Simulation summary

According to DFT-r2SCAN, amorphous zinc hafnium oxide (Zn0.79Hf0.21O1.21) (remark: a learned potential made the glass) has a static relative permittivity of 14.8.

At the DFT-HSE06 level, amorphous aluminum yttrium silicon oxide (Y/(Al+Y+Si) = 0.36, Si/(Al+Y+Si) = 0.235) (remark: a learned potential made the glass) shows a theoretical electronic band gap taking tail states into account of 5.44 eV.